According to PBEsol with spin-orbit coupling, self-consistent, FePt2 [I4/mmm] has a MAE per unit volume K from self-consistent PBEsol calculations of 11.03 MJ/m³ and a MCA energy per magnetic atom in PBEsol with self-consistent spin-orbit coupling of 2.969 meV.